Formula, Symmetry, System, Theory, Remark, Result
cubic elemental rhodium (Rh), Fm3̄m, yttrium substitutional, DFT-PBEsol, this method missed its lab check, relaxation volume 8.9 Å³; slope of the formation energy with tensile biaxial strain in the (111) plane -241 meV/%; slope of the formation energy with tensile strain under uniaxial stress along [100] -64 meV/%
bixbyite In2O3, Ia-3, "Bi on In's site, in its lowest form at each charge", DFT-r2SCAN, not checked against measurements, "relaxation volume (charge +1, Fermi level at the valence band top) 6.8 Å³; relaxation volume (charge +1, Fermi level at the conduction band bottom) 12.2 Å³"
Ta2Si, I4/mcm, "interstitial Ta, in an open site, not as a dumbbell, lowest such form found", DFT-r2SCAN, -, relaxation volume (96-site supercell) 26.3 Å³; Bader charge of the interstitial Ta atom 0.12 e
orthorhombic disilicon dinitride oxide (Si₂N₂O), Cmc2₁, "silicon-site titanium, ground-state configuration in each charge state", DFT-HSE06, not checked against measurements, "relaxation volume (charge -1, Fermi level at the valence band top) 13.2 Å³; relaxation volume (charge -1, Fermi level at the conduction band bottom) 3.9 Å³"
α-aluminum(III) oxide, -, "aluminum-site gold, ground-state configuration in each charge state", DFT-r2SCAN, not checked against measurements, relaxation volume (charge 0) 11.3 Å³
MnP-type nickel monosilicide, -, silicon-site phosphorus, RPBE, not checked against measurements, relaxation volume -0.2 Å³; slope of the formation energy with tensile biaxial strain in the (001) plane -10 meV/%; slope of the formation energy with tensile strain under uniaxial stress along [100] 3 meV/%
monoclinic zirconium(IV) oxide, -, "nickel interstitial, lowest-energy state along the hop path", DFT-HSE06, not checked against measurements, relaxation volume (charge 0) 4.6 Å³
cubic carbon (C), Fd3̄m, "indium substitutional, ground-state configuration in each charge state", DFT-HSE06, -, "relaxation volume (charge +1, Fermi level at the valence band top) 15.7 Å³; relaxation volume (charge +1, Fermi level at the conduction band bottom) 16.5 Å³; slope of the formation energy with tensile biaxial strain in the (001) plane (charge +1, Fermi level at the valence band top) -811 meV/%; slope of the formation energy with tensile strain under uniaxial stress along [110] (charge +1, Fermi level at the valence band top, minimum over orientations) -442 meV/%; slope of the formation energy with tensile strain under uniaxial stress along [110] (charge +1, Fermi level at the valence band top, maximum over orientations) -361 meV/%"
cubic zirconium(III) nitride (ZrN), Fm3̄m, "Fᵢ diffusion, highest saddle point along the three-dimensional migration path, F adjacent to 2 Zr and 2 N", DFT-r2SCAN, "rough, from a coarse k-mesh", relaxation volume 15.0 Å³
alpha-germanium, -, "tantalum interstitial, lowest-energy state along the hop path", DFT-r2SCAN, this method missed its lab check, "relaxation volume (charge +1, Fermi level at the valence band top) 16.2 Å³; relaxation volume (charge +1, Fermi level at the conduction band bottom) 23.6 Å³"
C-type yttrium sesquioxide, -, "carbon interstitial, lowest-energy state along the hop path", DFT-r2SCAN, a rival form or path lies close; an unsure charge correction; not checked against measurements, "relaxation volume (charge +4, Fermi level at the valence band top) 17.7 Å³; relaxation volume (charge +4, Fermi level at the conduction band bottom) 35.1 Å³"
cubic gold (Au), Fm3̄m, vacancy, DFT-r2SCAN, -, relaxation volume (216-site supercell) -7.5 Å³; distance from the vacant site to the nearest Au atom 2.85 Å
fcc Ir, Fm-3m, "Ti on Ir's site next to a vacancy of Ir, in the lowest form on its migration path", RPBE, a rival form or path lies close; the same calculation in PBEsol missed its lab check, relaxation volume -4.7 Å³
elemental silicon-I, -, "arsenic interstitial, lowest-energy state along the hop path", DFT-HSE06, the same calculation in r2SCAN missed its lab check, "relaxation volume (charge -1, Fermi level at the valence band top) 18.0 Å³; relaxation volume (charge -1, Fermi level at the conduction band bottom) 20.9 Å³"
α-aluminium, -, "indium-vacancy complex, lowest-energy state along the hop path", DFT-PBEsol, this method missed its lab check, relaxation volume 3.8 Å³
monoclinic hafnium(IV) oxide, -, "oxygen-site carbon adjacent to an oxygen vacancy, ground-state configuration in each charge state", DFT-HSE06, not checked against measurements, relaxation volume (charge 0) 4.4 Å³; slope of the formation energy with tensile biaxial strain in the (001) plane (charge 0) -47 meV/%; slope of the formation energy with tensile strain under uniaxial stress along [100] (charge 0) -31 meV/%